Computed values

## (001) MgO surface, 17.0 Å film
DFT (LDA) results
remark: doubtful: it includes the strain energy of another functional's geometry
surface energy per unit area: 1.2 J m⁻²
measured: surface energy = 1.2 J/m² (rock-salt, (001) face)

## α-Zr in P63/mmc, (0001) surface, 10.2 Å film
DFT-PBEsol results
surface energy per unit area: 1.8 J m⁻²
measured: Zr (α (hcp), P63/mmc): mean surface energy = 1.9 J/m²